First-principles data

Formula; Space group; Case; Theory; Remark; Result
CuBiS2; #166; -; PBEsol; without LO-TO splitting; maximum zone-center phonon frequency (no LO-TO splitting) 431 cm^-1
Ru2Si; #225; at a pressure of 8 GPa; HSE06; -; calculated bandgap 0.00 eV
wurtzite BeTe; #186; at a pressure of 1 GPa; r2SCAN; -; relative volume variation -1.614 %
MgZr2C; R3m; on the lattice of MgTi2C; r2SCAN-L; -; "electronic density of states near the Fermi level (within about 0.2 eV) 0.742 states/eV per atom; average electron speed at the Fermi level 2.750 10⁵ m/s"